When an O atom (bonded to 1 In, 1 Ga and 2 Zn; 3.99 Å from the defect) at interstitial H (charge -1; as a hydroxyl; nearest metals Zn at 2.5 Å, In at 2.7 Å, Zn at 2.7 Å, Ga at 3.0 Å and Zn at 3.2 Å) in low-density amorphous InGaZnO4 (5.24 g/cm³) is calculated with r²SCAN (remark: not checked against measurements; a learned potential made the glass; metals trap two of the electrons, and in HSE06 such forms are almost never as stable as charge +1; includes a lasting rearrangement of the glass; without the cell's charged background, about 0.2 eV higher per unit of positive charge; with the core hole its sign may differ), the initial-state contribution to the O 1s binding energy shift from the average over O atoms in the defect-free film is 0.14 eV and the initial-state contribution to the O 1s binding energy shift, referenced to the same atom with no defect present is -0.16 eV.